- MgCd2ZnSe4 in P-42m: DFT-PBEsol elastic stiffness constant C13 46.60 GPa, elastic stiffness constant C33 65.92 GPa, elastic stiffness constant C44 25.37 GPa, Voigt-Reuss-Hill Poisson ratio ν_VRH 0.352, longitudinal sound velocity vl (polycrystalline) 3.918 km/s, polycrystalline shear wave velocity 1.873 km/s
- MgGeN2 in I-42d: DFT-PBEsol elastic stiffness constant C13 137.0 GPa, elastic stiffness constant C33 176.9 GPa, elastic stiffness constant C44 136.1 GPa, Voigt-Reuss-Hill Poisson ratio ν_VRH 0.284, longitudinal sound velocity vl (polycrystalline) 7.720 km/s, polycrystalline shear wave velocity 4.242 km/s
- CdZn2SSe2 in I-4m2: DFT-PBEsol elastic stiffness constant C13 55.08 GPa, elastic stiffness constant C33 86.68 GPa, elastic stiffness constant C44 31.44 GPa, Voigt-Reuss-Hill Poisson ratio ν_VRH 0.337, longitudinal sound velocity vl (polycrystalline) 4.295 km/s, polycrystalline shear wave velocity 2.131 km/s
- LuScCu2O2S2 in P4mm: PBEsol+U+D3(BJ)-ATM elastic stiffness constant C13 71.73 GPa, elastic stiffness constant C33 152.9 GPa, elastic stiffness constant C44 16.34 GPa, Voigt-Reuss-Hill Poisson ratio ν_VRH 0.351, longitudinal sound velocity vl (polycrystalline) 4.885 km/s, polycrystalline shear wave velocity 2.340 km/s
- MgMoIr2 in P4/mmm: DFT (r2SCAN) elastic stiffness constant C13 154.4 GPa, elastic stiffness constant C33 257.5 GPa, elastic stiffness constant C44 153.3 GPa, Voigt-Reuss-Hill Poisson ratio ν_VRH 0.254, longitudinal sound velocity vl (polycrystalline) 5.163 km/s, polycrystalline shear wave velocity 2.963 km/s
- HfSn2S6 in R-3: HSE06+D3(BJ) elastic stiffness constant C13 14.58 GPa, elastic stiffness constant C33 41.89 GPa, elastic stiffness constant C44 12.65 GPa, Voigt-Reuss-Hill Poisson ratio ν_VRH 0.248
- AuIrS2 in R-3m: DFT-PBEsol elastic stiffness constant C13 108.6 GPa, elastic stiffness constant C33 342.1 GPa, elastic stiffness constant C44 20.96 GPa, Voigt-Reuss-Hill Poisson ratio ν_VRH 0.368, longitudinal sound velocity vl (polycrystalline) 4.317 km/s, polycrystalline shear wave velocity 1.972 km/s
- NbPt2 in I4/mmm: HSEsol elastic stiffness constant C13 186.8 GPa, elastic stiffness constant C33 518.3 GPa, elastic stiffness constant C44 102.7 GPa, Voigt-Reuss-Hill Poisson ratio ν_VRH 0.355
- ScIn3AlN5 in R3m: DFT-PBEsol elastic stiffness constant C13 92.28 GPa, elastic stiffness constant C33 277.3 GPa, elastic stiffness constant C44 43.14 GPa, Voigt-Reuss-Hill Poisson ratio ν_VRH 0.337, longitudinal sound velocity vl (polycrystalline) 6.213 km/s, polycrystalline shear wave velocity 3.083 km/s
- Cu2ZnCl4 in I-42m: HISS+SOC elastic stiffness constant C13 18.93 GPa, elastic stiffness constant C33 33.11 GPa, elastic stiffness constant C44 14.62 GPa, Voigt-Reuss-Hill Poisson ratio ν_VRH 0.303, longitudinal sound velocity vl (polycrystalline) 3.089 km/s, polycrystalline shear wave velocity 1.644 km/s
- CsTiO6Br in P312: DFT-PBEsol elastic stiffness constant C13 18.12 GPa, elastic stiffness constant C33 60.02 GPa, elastic stiffness constant C44 12.91 GPa, Voigt-Reuss-Hill Poisson ratio ν_VRH 0.325, longitudinal sound velocity vl (polycrystalline) 4.588 km/s, polycrystalline shear wave velocity 2.335 km/s
- MgZn3S2Te2 in R3m: DFT-PBEsol elastic stiffness constant C13 33.32 GPa, elastic stiffness constant C33 109.6 GPa, elastic stiffness constant C44 13.38 GPa, Voigt-Reuss-Hill Poisson ratio ν_VRH 0.333, longitudinal sound velocity vl (polycrystalline) 4.205 km/s, polycrystalline shear wave velocity 2.104 km/s
- Sn2SiS3Se3 in P3m1: rVV10 elastic stiffness constant C13 15.19 GPa, elastic stiffness constant C33 34.49 GPa, elastic stiffness constant C44 8.06 GPa, Voigt-Reuss-Hill Poisson ratio ν_VRH 0.288
- Mg3Cd3SeTe5 in P3m1: DFT-PBEsol elastic stiffness constant C13 27.62 GPa, elastic stiffness constant C33 63.13 GPa, elastic stiffness constant C44 10.69 GPa, Voigt-Reuss-Hill Poisson ratio ν_VRH 0.356, longitudinal sound velocity vl (polycrystalline) 3.433 km/s, polycrystalline shear wave velocity 1.623 km/s
- NbS2H in R3m: rev-vdW-DF2 elastic stiffness constant C13 10.40 GPa, elastic stiffness constant C33 44.69 GPa, elastic stiffness constant C44 13.89 GPa, Voigt-Reuss-Hill Poisson ratio ν_VRH 0.236
- KLaS2 in P63/mmc: BEEF-vdW elastic stiffness constant C13 19.15 GPa, elastic stiffness constant C33 58.76 GPa, elastic stiffness constant C44 17.11 GPa, Voigt-Reuss-Hill Poisson ratio ν_VRH 0.258, longitudinal sound velocity vl (polycrystalline) 4.418 km/s, polycrystalline shear wave velocity 2.522 km/s
- Ni2AuSi in P4/mmm: DFT-PBEsol elastic stiffness constant C13 186.9 GPa, elastic stiffness constant C33 264.8 GPa, elastic stiffness constant C44 91.34 GPa, orientationally averaged unscreened plasma frequency 4.549 eV, in-plane Drude plasma frequency 4.779 eV, ωp ∥ c 4.050 eV
- ZrPdGe in P-6m2: DFT-PBEsol elastic stiffness constant C13 107.0 GPa, elastic stiffness constant C33 193.8 GPa, elastic stiffness constant C44 70.41 GPa, orientationally averaged unscreened plasma frequency 4.260 eV, in-plane Drude plasma frequency 3.230 eV, ωp ∥ c 5.795 eV
- NaLiSn2I6 in R3: DFT (r2SCAN) elastic stiffness constant C13 6.90 GPa, elastic stiffness constant C33 17.55 GPa, elastic stiffness constant C44 6.51 GPa, Voigt-Reuss-Hill Poisson ratio ν_VRH 0.285, longitudinal sound velocity vl (polycrystalline) 1.967 km/s, polycrystalline shear wave velocity 1.079 km/s
- CaAl2S4 in R-3m: DFT (LDA) elastic stiffness constant C13 21.95 GPa, elastic stiffness constant C33 56.07 GPa, elastic stiffness constant C44 14.70 GPa, Voigt-Reuss-Hill Poisson ratio ν_VRH 0.289
- CdBeZn2S4 in R3m: DFT-PBEsol elastic stiffness constant C13 48.74 GPa, elastic stiffness constant C33 154.6 GPa, elastic stiffness constant C44 25.92 GPa, Voigt-Reuss-Hill Poisson ratio ν_VRH 0.322, longitudinal sound velocity vl (polycrystalline) 5.308 km/s, polycrystalline shear wave velocity 2.720 km/s
- AgCu in R-3m: DFT-PBEsol elastic stiffness constant C13 95.20 GPa, elastic stiffness constant C33 217.9 GPa, elastic stiffness constant C44 39.44 GPa, orientationally averaged unscreened plasma frequency 8.900 eV, in-plane Drude plasma frequency 8.959 eV, ωp ∥ c 8.781 eV
- TiSi3C4 in P3m1: DFT-PBEsol elastic stiffness constant C13 84.55 GPa, elastic stiffness constant C33 450.5 GPa, elastic stiffness constant C44 36.42 GPa, Voigt-Reuss-Hill Poisson ratio ν_VRH 0.309, longitudinal sound velocity vl (polycrystalline) 9.736 km/s, polycrystalline shear wave velocity 5.114 km/s
- LiGaSe2 in I-42d: hybrid DFT (HSE06) elastic stiffness constant C13 33.86 GPa, elastic stiffness constant C33 56.99 GPa, elastic stiffness constant C44 29.75 GPa, Voigt-Reuss-Hill Poisson ratio ν_VRH 0.285, longitudinal sound velocity vl (polycrystalline) 3.974 km/s, polycrystalline shear wave velocity 2.180 km/s